formula  symmetry  case  functional  remark  isotropic ⁹¹Zr HFCC [MHz]
baddeleyite (O₂Zr)  -  Cl(O)–Fᵢ, charge -1, spin 1/2, on the O site with 3 Zr at a mean 2.09 Å, about C1 symmetry, nucleus: Zr with 7 O at 2.06 to 2.28 Å, 3.16 Å from the atom with the most spin  DD-PBE0 on HSE06 geometries  hardly checked against measurements for such a metal; much of the isotropic part may be the PAW potential's error; the isotropic part is numerically unsure by about 3 MHz; the orbital term is left out, and may be large; the isotropic part lacks core polarization  28.5
ordered Hf₀.₅Zr₀.₅O₂  Pc, monoclinic  Ga(Hf)–Si(Hf), polar orthorhombic phase, Hf and Zr in alternate (001) planes, charge 0, spin 1/2, about C1 symmetry, nucleus: Zr with 7 O at 2.04 to 2.33 Å, 3.45 Å from the atom with the most spin  r2SCAN on HSE06 geometries  a lower, rearranged state exists; the isotropic part is numerically unsure by about 3 MHz; the isotropic part lacks core polarization; in a test radical the isotropic part was over 25% off the all-electron value  4.16
cubic O₃Y₂  -  Zr(Y), charge 0, spin 1/2, on the Y site with 6 O at a mean 2.28 Å, about C3 symmetry, nucleus: Zr with 6 O at 2.17 to 2.25 Å, part of the defect and with the most spin  DD-PBE0 on HSE06 geometries  hardly checked against measurements for such a metal; much of the isotropic part may be the PAW potential's error; the isotropic part is numerically unsure by about 3 MHz; the orbital term is left out, and may be large; the isotropic part lacks core polarization  -49.4